First-principles data

When cubic Cs2 H6 K1 Rh1 (space group Fm-3m, cubic) is calculated with r2SCAN shifted to the HSE06 gap, the threshold energy for direct absorption of 10 per micrometer is 5.10 eV, the α_direct at λ = 589 nm is 0.00 per μm and the theoretical maximum power conversion efficiency of a 0.5 μm thick solar cell from direct absorption is 0.0 %. We ran DFT (r2SCAN) on monoclinic O7 P2 Rb1 Y1 (space group P2_1/c, monoclinic) and found that its electron effective mass mn* (density of states) is 0.54 m₀, its CB effective density of states at 300 K is 1e+19 cm⁻³, its energy separation between the two lowest conduction bands is 0.91 eV, its effective mass of a hole (m*h) is 9.2 m₀, its hole DOS mass mdh is 7.3 m₀ and its effective valence band density of states (300 K) is 4.9e+20 cm⁻³. When triclinic C7H8N2O8 (space group P-1, triclinic) is calculated with r2SCAN+rVV10, the average Bader volume per C atom is 6.4 Å3, the average Bader volume per H atom is 2.0 Å3, the average Bader volume per O atom is 16.6 Å3 and the average Bader volume per N atom is 13.9 Å3. We ran r2SCAN+rVV10 on CsEu2I5 (space group P21/c) and found that its spontaneous magnetization is 0.50 T.